First-principles data

compound, space group, theory, result
MnCuTlCl6, "C2, no. 5", HSE06 hybrid DFT, largest absolute integrated magnetization in any Mn atomic sphere 3.75 μ_B; largest absolute integrated magnetization in any Cu atomic sphere 0.67 μ_B; largest absolute integrated magnetization in any Cl atomic sphere 0.10 μ_B
FeNiFrF6, "Imma, no. 74", HSE06 hybrid DFT, largest absolute integrated magnetization in any Fe atomic sphere 4.11 μ_B; largest absolute integrated magnetization in any Ni atomic sphere 1.75 μ_B; largest absolute integrated magnetization in any F atomic sphere 0.14 μ_B
InGa4Te7, Pmn21, HSE06 hybrid DFT, largest absolute integrated magnetization in any In atomic sphere 0.20 μ_B
PdNiY2O6, "C2/m, no. 12", HSE06 hybrid DFT, largest absolute integrated magnetization in any Ni atomic sphere 1.65 μ_B